Calculated properties

compound; symmetry; method; result
tetragonal MgXe₂; P4/nmm; r²SCAN+rVV10; "mean Bader charge on magnesium atoms 0.03 e; mean Bader charge on xenon atoms -0.01 e"
monoclinic C₇H₁₀N₂O₅; P2₁; r²SCAN+rVV10; "mean Bader charge on carbon atoms 0.60 e; mean Bader charge on hydrogen atoms 0.34 e; mean Bader charge on oxygen atoms -1.17 e; mean Bader charge on nitrogen atoms -0.88 e"
orthorhombic Au₄Sr₃Si₄; Immm; r2SCAN; DOS(E_F) 0.43 per eV per atom
monoclinic BaCaVO₉P₂; P2₁/c; r²SCAN+U; "valence-band effective DOS at 300 K 7.6e+20 cm⁻³; VB1–VB2 splitting in the spin channel of the VBM 0.00 eV; absolute VBM↑–VBM↓ separation 1.42 eV"
Sr2Mg3In4Al; P-4m2; r2SCAN; "reflectivity at 450 nm 64 %; reflectivity at 550 nm 58 %; reflectivity at 633 nm 52 %; reflectivity at 650 nm 52 %"
tetragonal Cr₁₂Ga₂Zn₃S₂₄; I4̄m2; r²SCAN shifted to the HSE06 gap; "calculated absorption threshold measured from the band-gap energy 0.44 eV; direct-transition absorption onset at α = 10 × 10⁴ cm⁻¹ 2.60 eV; direct optical absorption coefficient α at λ = 589 nm 0.50 per μm; η_max of an ideal 0.5 μm thick solar cell (direct transitions only) 16.2 %"
C3H11IN2; P21/c; r²SCAN+rVV10; "calculated minimum vertical gap between the valence and conduction bands 4.92 eV; calculated energy gap including spin-orbit interaction 4.69 eV"
orthorhombic C₇H₃NO₄Zn; Pna2₁; r²SCAN + spin-orbit coupling; "spin splitting ΔE_VB 1 meV; spin splitting of the conduction band 0.00 meV"
tetragonal Cu₂EuSrS₂F₂; P4mm; r2SCAN; "mean Bader charge on strontium atoms 1.62 e; mean Bader charge on europium atoms 1.59 e; mean Bader charge on copper atoms 0.42 e; mean Bader charge on sulfur atoms -1.17 e; mean Bader charge on fluorine atoms -0.85 e"
Ca3MgIn4; P4/mmm; r2SCAN; volume 27 Å³/atom
trigonal ordered MoTe₀.₅S₁.₅; P3m1; r²SCAN+rVV10 shifted to the HSE06 gap; "ordinary refractive index at 589 nm 5.83; n (E ∥ c, λ = 589 nm) 3.60"
tetragonal Ga₄Mg₄La₅; I4/m; r2SCAN; "Ga 4p orbital occupancy per atom 2.7; gallium 4p band centre (filled states only, Fermi level at zero) -1.47 eV"
La3Ag5Zn6; Immm; r2SCAN; "spectral extent of optical hyperbolicity 0.00 eV; avg. Im ε_inter for λ from 800 to 2500 nm 51"
trigonal scandium oxysulphide; P3̄m1; r²SCAN + spin-orbit coupling; electronic band gap at the r2SCAN+SOC level 2.34 eV
Li2EuSiO4; P3121; r2SCAN; net magnetic moment μ 0.9 Bohr magnetons per atom
monoclinic tantalum oxide phosphate; Cc; HSE06; "calculated minimum vertical gap between the valence and conduction bands 5.30 eV; calculated energy gap including spin-orbit interaction 5.26 eV; calculated smallest direct gap including spin–orbit coupling (SOC) 5.26 eV"